First-principles data

Crystal & Symmetry & System & Functional & Remark & Result \\
\hline
Ca$_3$FeNb$_2$O$_9$ & P$\bar{3}$m1, #164 & at 3 GPa & r²SCAN & - & average DOS within approximately ±0.4 eV of the Fermi level 0.143 states/eV per atom; DOS spin polarization near E$_F$ -92.16 %; maximum atom-resolved spin moment 3.773 μ_B \\
Y3Si & R-3m & - & PET-OMat-S (machine-learned potential) & - & min. optical phonon freq. at Γ (imag. as negative) 48.36 cm^-1 \\
O$_6$SeY$_2$ & I$\bar{4}$2m, #121 & - & DFT-LDA & doubtful & directionally averaged hole effective mass (harmonic mean) 2.093 m_e \\
Ga$_2$N$_5$Sc$_3$ & I$\bar{4}$m2, #119 & - & r²SCAN & - & directionally averaged hole effective mass (harmonic mean) 1.079 m_e \\